DFT results

According to r²SCAN+rVV10 on r²SCAN geometries, cleavage along a (111) plane doped with Sn at Si sites in cubic cobalt disilicide (space group Fm3̄m, #225) (fluorite lattice, Sn sheet at 2.05 per nm² = 1 per 4 2D primitive cells, neutral cell, interplanar spacing at the cut 1.53 Å, Si termination on both cleaved faces) (remark: not checked against measurements) has a change in the work of rigid separation from the pure host value, per tin atom of -1.25 eV, a rigid-block cohesive strength estimated at the separation of maximum traction in r2SCAN of 27.6 GPa and a relative shift of the maximum traction from the pure-crystal value, estimated at the opening of maximum traction in r2SCAN of -13.1 %.